Formula	Space group	Case	Method	Remark	Result
NpSbS	P4/nmm	-	r2SCAN	-	D(E) averaged from about 0.2 eV below to about 0.2 eV above E$_{F}$ 0.145 states/eV per atom; electron spin polarization in an energy window around E$_{F}$ 93.26 %; maximum local spin moment 3.676 μ_B
NiGdO$_{2}$	P4/mmm	pressure: 4 GPa	PBEsol	-	volume change -2.199 %
Sc2Se2Te	Immm	+1% biaxial strain in the (001) plane	SCAN+rVV10	-	hole effective mass (harmonic mean over directions) 0.259 mₑ; energy relative to the unstrained structure 1.607 meV/atom; mean biaxial stress (tension positive) 1.185 GPa
YHfGe	P4/nmm	on the lattice of YTiGe	MACE-MPA-0 (machine-learned potential)	-	modulus of rigidity (Hill average) 54.92 GPa; Young's modulus (Voigt–Reuss–Hill average) 143.3 GPa; c$_{11}$ 172.5 GPa; c$_{12}$ 111.2 GPa; c$_{13}$ 75.98 GPa; c$_{33}$ 227.7 GPa
Ca$_{4}$Sb$_{2}$S	I$\bar{4}$2d	(001) plane strained biaxially by -0.5%	r2SCAN	-	cell volume per atom 28 Å³/atom
AgLaF$_{4}$	P4/mmm	-	r2SCAN	-	effective mass of electrons 0.57 mₑ
Ti8Si2C3N	Cm	-	GFN1-xTB (tight binding)	-	cell volume per atom 12 Å³/atom
MnRaSO$_{6}$	P312	pressure: 6 GPa	PBEsol	-	net magnetization 0.3 μ_B/atom
double perovskite RuLuBa$_{2}$O$_{6}$	-	initial space group R$\bar{3}$	HSE06	not the ground state	calculated energy band gap 2.1 eV
Cu$_{2}$BaO$_{2}$	I4$_{1}$/amd	under uniaxial strain of +2% in the [100] direction	r2SCAN	-	mass density 5.911 g/cm^3; average distance from each atom to its closest neighbor 1.986 Å; distance from barium to the furthest atom in its first coordination sphere 2.922 Å; average Poisson strain -0.486 %
Mo4HfSiN2	P-6m2	-	SevenNet-0 (machine-learned potential)	without LO-TO splitting	highest Γ-point phonon frequency 468 cm⁻¹
ordered GeS$_{0.6}$Te$_{0.4}$	Immm	-	PBEsol	-	ΔH$_{f}$ -0.2 eV atom⁻¹